{"formula": "Na6UMo4O18", "sg": "P-1", "xc": "r2SCAN", "total magnetic moment per atom [μ_B/atom]": 0.00}
{"formula": "ThCo2Ni3", "sg": "Cmmm", "xc": "r2SCAN", "total magnetic moment per atom [μ_B/atom]": 0.57}
{"formula": "GaPSe2S2", "sg": "P222", "xc": "HSE06+D3", "total magnetic moment per atom [μ_B/atom]": 0.00}
{"formula": "Nb4SnC3", "sg": "P6_3/mmc", "xc": "PBEsol", "total magnetic moment per atom [μ_B/atom]": 0.00}
{"formula": "CaAg2Al3", "sg": "P6/mmm", "xc": "PBEsol", "total magnetic moment per atom [μ_B/atom]": 0.00}
{"formula": "K4CaBr6", "sg": "R-3c", "xc": "r2SCAN+rVV10", "total magnetic moment per atom [μ_B/atom]": 0.00}
{"formula": "Cs2PbBr6", "sg": "Fm-3m", "xc": "r2SCAN+rVV10", "total magnetic moment per atom [μ_B/atom]": 0.00}
{"formula": "RbLaCdS3", "sg": "Cmcm", "xc": "r2SCAN+rVV10", "total magnetic moment per atom [μ_B/atom]": 0.00}
{"formula": "Ca6HfO8", "sg": "Fm-3m", "xc": "r2SCAN+rVV10", "total magnetic moment per atom [μ_B/atom]": 0.00}
{"formula": "Sr24Sn3CO32", "sg": "Pm-3m", "xc": "r2SCANh", "total magnetic moment per atom [μ_B/atom]": 0.00}
{"formula": "LaSeS5", "sg": "P1", "xc": "r2SCAN+rVV10", "total magnetic moment per atom [μ_B/atom]": 0.00}
{"formula": "Fe3Al2Si3", "sg": "P-1", "xc": "r2SCANh", "total magnetic moment per atom [μ_B/atom]": 0.00}